DFT results

1. Y₃RhIrPtZn₃ (P6̄, #174): r²SCAN partial DOS of Y 4d states at EF per eV and Y atom 0.77, partial DOS of Rh 4d states at EF per eV and Rh atom 0.34, partial DOS of Ir 5d states at EF per eV and Ir atom 0.33, partial DOS of Pt 5d states at EF per eV and Pt atom 0.19, partial DOS of Zn 3d states at EF per eV and Zn atom 0.011